[r²SCAN] Ru (elemental ruthenium) (space group #194), ordered alloy with Re substituting for 1 of 16 Ru atoms, neutral Ru15Re cell of symmetry P-6m2, in tension along [0001], other stresses relaxed: volume change (at 1% tensile strain) = 0.5 %, volume change (at 2.5% tensile strain) = 1.4 %, volume change (at 5% tensile strain) = 3.0 %, volume change (at 7.5% tensile strain) = 4.6 %, volume change (at 8.8% tensile strain) = 5.5 %, volume change (at 10% tensile strain) = 6.4 %
[r²SCAN] TiAl (space group P4/mmm), L10 structure, in biaxial tension in (100), equal strains in the plane, free along its normal (remark: run without spin, though a magnetic state lies lower at the highest stress): volume change (at 0.8% biaxial strain) = 0.8 %, volume change (at 2% biaxial strain) = 1.9 %, volume change (at 4% biaxial strain) = 3.4 %, volume change (at 6% biaxial strain) = 5.0 %, volume change (at 8% biaxial strain) = 6.2 %, volume change (at 9% biaxial strain) = 6.5 %
[r²SCAN] CoSi (cobalt monosilicide) (space group #198), B20 structure, in shear on (001) along [110], other stresses relaxed: volume change (at 1.4% shear strain) = 0.0 %, volume change (at 3.5% shear strain) = 0.1 %, volume change (at 7% shear strain) = 0.3 %, volume change (at 10.5% shear strain) = 0.6 %, volume change (at 14% shear strain) = 1.0 %, volume change (at 17.5% shear strain) = 1.5 %
[r²SCAN] CoAl (cobalt monoaluminide) (space group #221), in compression along [100], other stresses relaxed (remark: run without spin, though a magnetic state lies lower at the highest stress; past the first instability in r2SCAN): volume change (at 8% compressive strain) = -3.9 %, volume change (at 10% compressive strain) = -4.8 %, volume change (at 12% compressive strain) = -5.8 %, volume change (at 14% compressive strain) = -6.7 %, volume change (at 16% compressive strain) = -7.4 %, volume change (at 18% compressive strain) = -8.2 %